With PET-OMAD-S (machine-learned potential), we obtain for rhombohedral Na2Sb2SeS3 (R-3m) a compression modulus of 40 GPa.

Calculations on monoclinic Pb2CdS2Se (C2) with PET-MAD-S 1.6 (machine-learned potential) yield a compression modulus of 57 GPa.